Q: What does hybrid DFT (HSE06) give for a defect pair of a C atom occupying an O lattice site and a Ba atom occupying a Hf lattice site in monoclinic hafnia in P2_1/c (remark: the host may rearrange around Ba_Hf–C_O(+4); Ba_Hf–C_O(+4) may not be converged)?
A: The metastable transition level (+5/+4) above E_v is 0.22 eV, the metastable transition level (+5/+4) below E_c is 5.50 eV, the metastable transition level (+4/+3) above E_v is 3.10 eV and the metastable transition level (+4/+3) below E_c is 2.62 eV.

Q: What does hybrid DFT (HSE06) give for a defect pair of a Ga atom occupying a Zr lattice site and a Ga atom occupying a Zr lattice site in baddeleyite (zirconium dioxide)?
A: The metastable acceptor level (0/−1) above E_v is 2.12 eV, the metastable acceptor level (0/−1) below E_c is 3.16 eV, the metastable double acceptor level (−1/−2) above E_v is 1.08 eV and the metastable double acceptor level (−1/−2) below E_c is 4.21 eV.

Q: What does DFT (r2SCAN) give for a defect pair of an O vacancy and a Hf atom occupying a Ga lattice site in monoclinic gallium(III) oxide (remark: Hf_Ga–v_O(+2) is lower with its parts further apart)?
A: The metastable double donor level (+2/+1) above E_v is 0.97 eV.

Q: What does hybrid DFT (HSE06) give for a vacancy of Al next to a vacancy of O in rhombohedral LaAlO3 in R-3c (remark: a level of v_Al–v_O may be missing)?
A: The metastable acceptor level (0/−1) above E_v is 0.83 eV and the metastable acceptor level (0/−1) below E_c is 4.63 eV.